[r²SCAN] Co2PtPdSi2 (No. 99), +0.75% uniaxial strain along [110]: lowest zone-center optical phonon frequency (negative if imaginary) = 94.86 cm⁻¹
[GGA-PBEsol] Be2CuGaTe4 (No. 121): electron effective mass m* = 0.33 m_e
[rVV10] ZrVS3Te (No. 156) (remark: without LO-TO splitting): highest optical phonon frequency at Γ = 338 cm⁻¹
[PET-MAD-S 1.6+D3(BJ) (machine-learned potential)] orthorhombic SiS2 (No. 72), +3% uniaxial strain along [100], other dimensions held: lowest zone-center optical phonon frequency (negative if imaginary) = 67.13 cm⁻¹